r²SCAN gives the hexagonal Ba3SnN(10-10) surface (P63/mmc) a work function of 2.66 eV.
In experiments on PtAl2 (Fm-3m), the band gap is 0 eV (a metal, no gap). r²SCANh gives fluorite-type PtAl2 a calculated bandgap energy of 0.00 eV.
r²SCAN predicts that the tetragonal SrIrGa3(001) surface (I4mm) has an E_surf of 0.94 J/m2.
r²SCAN gives rhombohedral Hf2Zn3Al (R-3m) a density of 9.84 g/cc, a decomposition energy (negative if stable) of 3 meV atom⁻¹, an E_coh of 3.81 eV per atom and a DOS at the Fermi level of 0.51 per eV per atom.
r²SCAN gives ZnGeO3 ilmenite a density of 6.24 g/cc, a decomposition energy (negative if stable) of 16 meV atom⁻¹ and an E_coh of 4.50 eV per atom.
GGA-PBEsol predicts that α-Ta5Si3 has a modulus of rigidity (G) of 122 GPa and a tensile modulus of 311 GPa.
r²SCAN+rVV10 predicts that trigonal CdSb4Se7 (P-3m1) has a density of 6.03 g/cc, a decomposition energy (negative if stable) of 20 meV atom⁻¹ and an E_coh of 2.96 eV per atom.
r²SCAN gives Y5Si2As2 (Cmce) an elongation of the equilibrium morphology of 1.05, a flatness of the Wulff construction of 1.28, a largest {hkl} Wulff area fraction of 31 %, an average surface energy γ_avg of the Wulff particle of 1.11 J/m2, a formation energy of a 5 nm nanoparticle of -1.010 eV per atom and a sphericity of the equilibrium crystal shape of 0.92.
optB86b-vdW predicts that tetragonal ordered Ta0.6Nb0.4 (I4/mmm) has a density of 13.57 g/cc, a decomposition energy (negative if stable) of 4 meV atom⁻¹ and a DOS at the Fermi level of 1.38 per eV per atom.
r²SCAN+rVV10 gives the orthorhombic ThNbGe2(112) surface (Pnma) an E_surf of 1.48 J/m2.
r²SCAN predicts that the (01-18) surface of Mn3Co4Si (R-3m) has a work function of 4.58 eV.
r²SCAN predicts that a neutral V_{N} center in orthorhombic SmTaN2 (Pnma) (N-rich) has a defect formation energy of 3.33 eV.